- AlGa$_{3}$P$_{4}$ (#215), point defect Pt$_{\mathrm{Al}}$, atomically ordered alloy: DFT-HSE06 distance from the Pt atom to its nearest neighbour, P (charge -3) 2.30 Å, displacement of the Pt atom from the lattice site (charge -3) 0.01 Å
- gallium phosphide (GaP), point defect Pt$_{\mathrm{Ga}}$: DD-RSH-CAM distance from the Pt atom to its nearest neighbour, P (charge -2) 2.30 Å, displacement of the Pt atom from the lattice site (charge -2) 0.08 Å, distance from the Pt atom to its nearest neighbour, P (charge -3) 2.26 Å, displacement of the Pt atom from the lattice site (charge -3) 0.03 Å